Simulation summary

## KBaBiPoO6 (space group P21/m, #11)
DFT-r2SCAN results
average Bader volume of K: 19.2 Å^3
average Bader volume of Ba: 23.0 Å^3
average Bader volume of Bi: 15.9 Å^3
average Bader volume of Po: 12.3 Å^3
average Bader volume of O: 15.1 Å^3

## Ti3GaCN (space group P-3m1)
DFT-r2SCAN results
average Bader volume of Ti: 9.0 Å^3
average Bader volume of Ga: 21.6 Å^3
average Bader volume of C: 12.6 Å^3
average Bader volume of N: 11.5 Å^3

## W4O10(PO4) (space group P212121)
r2SCAN+U results
average Bader volume of W: 8.8 Å^3
average Bader volume of P: 2.8 Å^3
average Bader volume of O: 15.1 Å^3

## K3ScSb2Se6 (space group C2/m, #12)
r2SCAN+rVV10 results
average Bader volume of K: 21.3 Å^3
average Bader volume of Sc: 11.2 Å^3
average Bader volume of Sb: 22.1 Å^3
average Bader volume of Se: 35.7 Å^3